First-principles data

According to r2SCAN meta-GGA, Sr2MgAg (P4/mmm) has a nearest-neighbour Sr–Ag distance of 3.40 Å and a nearest-neighbour Sr–Mg distance of 3.62 Å.